Within r2SCAN+SOC, tetragonal La2Pd4Sb3As [#115] is found to have a density of states within about 0.4 eV of the Fermi energy of 0.371 states/eV per atom. A substitutional silver impurity at the tantalum site (Ag_Ta) in D022 tantalum trialuminide [#139] (1 in every 9 substituted) was studied in PET-OMAD-S (machine-learned potential), where its substitution energy E_sub equals 1.60 eV. Within hybrid DFT (HSE06), a (001)-oriented triclinic Ni2SeTe2 surface [#2] (5.0 Å thick) is found to have a density of states within about 0.2 eV of the Fermi energy of 0.565 states/eV per atom. Within DFT (r2SCAN), a (001) film of Ni8Ga2Sb (about 11 Å thick (on the ordered crystal's own axes), with Ru for the outermost Ni) is found to have a density of states within about 0.2 eV of the Fermi energy of 0.725 states/eV per atom, a degree of spin polarisation around E_F of -20.62 % and a maximum local spin moment of 1.499 μB. Within DFT (r2SCAN), a substitutional silicon impurity at the carbon site (Si_C) in trigonal Yb2CN2O2 [#164] (1 in every 4 substituted) is found to have a lattice constant a of 3.645 angstrom, a unit cell dimension c of 8.356 angstrom, a mean dopant-site bond length (CN = 2) of 1.577 angstrom and a per-atom volume change ΔV/V_0 of 2.555 %. Within HSE06+D3, a nanosheet of rhombohedral CaMgSbI [#166] (1 monolayer) is found to have a mean distance to the closest neighbouring atom of 2.989 angstrom, a z_max − z_min of the atomic positions of 11.03 angstrom and a lattice constant a of 4.603 angstrom. Within hybrid DFT (HSE06), a neutral N vacancy (site 4 of 5) in In4Ga2N5As [P1] (24-atom cell, from the pure elements) (remark: doubtful: it includes the strain energy of another functional's geometry) is found to have a formation energy of 1.08 eV. Within DFT (r2SCAN), a (100)-oriented orthorhombic Fe2Co5Ge surface [#55] (7.3 Å thick) is found to have an electron work function of 4.24 eV. A substitutional arsenic impurity at the sulfur site (As_S) (site 2 of 2) in rhombohedral Sc3InS6 [#146] (1 in every 24 substituted) was studied in DD-RSH-CAM, where its computed largest energy gap near the Fermi level equals 1.573 eV, its computed electronic gap between occupied and empty levels equals 1.573 eV, its net spin magnetisation per cell equals 1 μB and its maximum local spin moment equals 0.356 μB. Within SOGGA, neutral antisite copper on the tungsten sublattice (Cu_W) in triclinic CaCuW2O8 [#2] (36-atom supercell) (remark: doubtful: the moment doesn't fit the electron count, so bands are partly filled on this k-mesh) is found to have a computed largest energy gap near the Fermi level of 1.993 eV and a computed electronic gap between occupied and empty levels of 0.000 eV. The (100) surface of La4Sn2O [I4/mmm] (9.6 Å film) was studied in hybrid DFT (HSE06), where its electron work function equals 2.79 eV. Within HSE06+D3, a nanosheet of monoclinic ZrSnSSe3 [#6] (1 monolayer) (remark: doubtful) is found to have an IP of 6.51 eV. Within MS0, a (100)-oriented orthorhombic B2NP surface [#31] (10.0 Å thick) (remark: doubtful: it includes the strain energy of another functional's geometry) is found to have an E_surf of -0.04 J m-2. a (010)-oriented orthorhombic PtAg surface [#59] (9.4 Å thick) was studied in hybrid DFT (HSE06) (remark: doubtful: the cells may differ in a second way, such as a distortion that only some of them made, so their differences needn't come from the stated change), where its density of states within about 0.2 eV of the Fermi energy equals 0.404 states/eV per atom. tetragonal ordered Sn0.125Ge0.625Si0.25 [#82] was studied in SevenNet-0 (machine-learned potential), where its arithmetic mean of the Voigt and Reuss shear moduli equals 17.86 GPa, its VRH Young's modulus equals 48.27 GPa, its single-crystal elastic constant C11 equals 74.17 GPa, its single-crystal elastic constant C12 equals 42.90 GPa, its single-crystal elastic constant C13 equals 43.29 GPa and its single-crystal elastic constant C33 equals 79.35 GPa. Within r2SCAN+rVV10, Zr substituting for Bi (site 1 of 2) in Bi2InSb3Te9 [P3m1] (1 in 6) is found to have a computed largest energy gap near the Fermi level of 0.256 eV and a computed electronic gap between occupied and empty levels of 0.000 eV. a (010)-oriented orthorhombic Ca4AuSnN2 surface [#38] (3.5 Å thick) was studied in r2SCAN+SOC (remark: doubtful: the cells may differ in a second way, such as a distortion that only some of them made, so their differences needn't come from the stated change), where its electron work function equals 2.66 eV. A neutral interstitial hydrogen atom (H_i) in trigonal GeSi3C3Sn [#156] (48-atom supercell) was studied in DFT (PBEsol) (remark: doubtful: the cells may differ in a second way, such as a distortion that only some of them made, so their differences needn't come from the stated change), where its density of states within about 0.4 eV of the Fermi energy equals 0.124 states/eV per atom. Within PET-OMat-S (machine-learned potential), a neutral P vacancy in RbPS3 [Immm] (40-atom cell, from the pure elements) is found to have a formation energy of 1.88 eV. A substitutional cadmium impurity at the magnesium site (Cd_Mg) (14-fold site) in hexagonal Mg4Zn3 [#191] (1 in every 24 substituted) was studied in hybrid DFT (HSE06), where its density of states within about 0.4 eV of the Fermi energy equals 0.272 states/eV per atom. Within DFT (PBEsol), a neutral Mo vacancy in MoPt3Ni3 [P63/m] (28-atom cell, from the pure elements) is found to have a formation energy of 2.47 eV. a (110)-oriented monoclinic KAg3Te2 surface [#12] (4.3 Å thick) was studied in DFT (PBEsol), where its E_surf equals 0.35 J m-2. hexagonal BaAu2Sn [#194] was studied in DFT (r2SCAN), where its formation energy equals -0.62 eV per atom. The neutral indium vacancy (V_In) (6-fold site) in rhombohedral Pd3In2S2 [#166] (28-atom supercell) was studied in DFT (LDA), where its density of states within about 0.4 eV of the Fermi energy equals 0.445 states/eV per atom.